## rock-salt MgO, Na_Mg–Ga_Mg pair, charge -1, spin 1/2, about C2v symmetry, nucleus: Na with 6 O at 2.21 to 2.23 Å, part of the defect, 2.89 Å from the atom with the most spin
r²SCAN on HSE06 geometries results
remark: this charge is never the stable one; the isotropic part lacks core polarization
isotropic part of the sodium-23 hyperfine tensor: 2.70 MHz
b(²³Na) [A∥ = a + 2b]: 0.35 MHz

## amorphous Ga-Zn-O with Ga:Zn = 1:1, 13 non-hydroxyl O atoms (those within 4 Å of the defect) at interstitial H (charge +1; as a hydroxyl; nearest metals Ga at 2.3 Å, Zn at 2.4 Å, Zn at 2.5 Å, Ga at 2.7 Å and Ga at 2.8 Å)
r²SCAN results
remark: not checked against measurements; a learned potential made the glass; without the cell's charged background, about 0.2 eV higher per unit of positive charge
initial-state contribution to the mean oxygen 1s binding-energy shift from the same atoms in the absence of the defect: 0.19 eV